a (110)-oriented Sc8C2O surface [C2/m] (16.8 Å thick film) was studied in HSEsol (remark: doubtful: it includes the strain energy of another functional's geometry), where its surface energy γ equals 1.51 J/m2.

Within SevenNet-l3i5 (machine-learned potential), a (110)-oriented Zr2Ni2In surface [Cmmm] (15.0 Å thick film) is found to have a surface energy γ of 1.44 J/m2.

Within r²SCAN+SOC, the (100) surface of Hf2RuSi2 [P4/mbm] (18.8 Å film) (remark: doubtful: it includes the strain energy of another functional's geometry) is found to have a surface energy γ of 2.46 J/m2.

Within DFT (LDA), the (100) surface of YOs2Si2 [I4/mmm] (6.2 Å film) (remark: doubtful: it includes the strain energy of another functional's geometry) is found to have a surface energy γ of 2.73 J/m2.

Within DFT-r2SCAN, a (110)-oriented AuAgCu2 surface [Pmmm] (4.4 Å thick film) is found to have a surface energy γ of 1.12 J/m2.

Within DFT-PBEsol, a (010)-oriented TlCuTiTe3 surface [P21/m] (3.9 Å thick film) is found to have a surface energy γ of 0.30 J/m2.

a (010)-oriented LaCo2Zn5 surface [Immm] (7.2 Å thick film) was studied in DFT-r2SCAN, where its surface energy γ equals 1.30 J/m2.

The (010) surface of CoCu2Al4 [Cm] (5.5 Å film) was studied in MACE-MPA-0 (machine-learned potential), where its surface energy γ equals 1.49 J/m2.

Within r²SCAN+SOC, a (001)-oriented PtAgO2 surface [P2/m] (14.0 Å thick film) (remark: doubtful: it includes the strain energy of another functional's geometry) is found to have a surface energy γ of 0.68 J/m2.

The (110) surface of Sc3Ru2Au [P4/mmm] (9.2 Å film) was studied in DFT-PBEsol, where its surface energy γ equals 1.87 J/m2.

a (110)-oriented PdNi2Sn4 surface [C2/m] (11.6 Å thick film) was studied in DFT-PBEsol, where its surface energy γ equals 1.20 J/m2.

Within MS-PBEl, a (010)-oriented Sc3NiZn2 surface [Cmmm] (20.6 Å thick film) (remark: doubtful: it includes the strain energy of another functional's geometry) is found to have a surface energy γ of 1.42 J/m2.

Within DFT-HSE06, a (110)-oriented Ni2AgCu5 surface [Pmm2] (10.4 Å thick film) (remark: doubtful: it includes the strain energy of another functional's geometry) is found to have a surface energy γ of 1.27 J/m2.

Within optB88-vdW, a (110)-oriented CuGeP2 surface [I-42d] (3.7 Å thick film) (remark: doubtful: it includes the strain energy of another functional's geometry) is found to have a surface energy γ of 0.94 J/m2.

Within DFT-r2SCAN, a (100)-oriented BiInSe3 surface [Pnma] (9.8 Å thick film) is found to have a surface energy γ of 0.30 J/m2.

Within DFT-r2SCAN, a (110)-oriented Ta2Mo surface [I4/mmm] (11.3 Å thick film) is found to have a surface energy γ of 2.71 J/m2.

a (001)-oriented LuVO3 perovskite surface (5.1 Å thick film) was studied in WC (remark: doubtful: it includes the strain energy of another functional's geometry), where its surface energy γ equals 1.64 J/m2.

The (110) surface of ZrPdIn2 [P4/mmm] (6.8 Å film) was studied in DFT-r2SCAN, where its surface energy γ equals 1.21 J/m2.

a (11-20)-oriented CaCu2S2 surface [P-3m1] (7.7 Å thick film) was studied in DFT (LDA) (remark: doubtful: it includes the strain energy of another functional's geometry), where its surface energy γ equals 0.75 J/m2.

a (110)-oriented Co5GaAl4 surface [P4/mmm] (6.0 Å thick film) was studied in SevenNet-l3i5 (machine-learned potential), where its surface energy γ equals 1.74 J/m2.

The (110) surface of Hf2TiNi [P4/mmm] (8.8 Å film) was studied in r²SCAN+rVV10, where its surface energy γ equals 2.02 J/m2.

Within EAM (force field), the (101) surface of Ti2Co2Pd [P4/mbm] (7.9 Å film) is found to have a surface energy γ of 1.61 J/m2.

Within DFT-PBEsol, the (110) surface of ScCoPdAl [F-43m] (8.7 Å film) is found to have a surface energy γ of 1.59 J/m2.

a (110)-oriented MnCo3Al4 surface [P4/mmm] (10.0 Å thick film) was studied in PET-OMat-S (machine-learned potential), where its surface energy γ equals 2.00 J/m2.